Calculated properties

- inverse spinel NiIn2S4 (Imma): DFT-r2SCAN average volume of nickel atoms by Bader partitioning 10.8 Å³, average volume of indium atoms by Bader partitioning 17.2 Å³, average volume of sulfur atoms by Bader partitioning 25.3 Å³
- tetragonal BaTl2Sb (P4mm): r2SCAN+rVV10 imaginary part of the dielectric constant due to interband transitions at 3 eV 17, imaginary part of the dielectric constant due to interband transitions at 5 eV 6.5